With PBEsol+DMFT at 600 K with a fixed double counting, we obtain for LuMnB2 [Pnma] (double counting: fixed, kelvin: 600) a magnetic ions' share of the states at the poorer edge of the gap by DMFT, taken as 0 if there is no gap or a wide band sets it of 0.0 % and a mean lasting moment of the Mn atoms by DMFT of 1.0 μB.

With PBEsol+DMFT at 600 K, we obtain for SrMnO2 [Cmc21] (double counting: following, kelvin: 600) a magnetic ions' share of the states at the poorer edge of the gap by DMFT, taken as 0 if there is no gap or a wide band sets it of 0.0 % and a mean lasting moment of the Mn atoms by DMFT of 4.8 μB.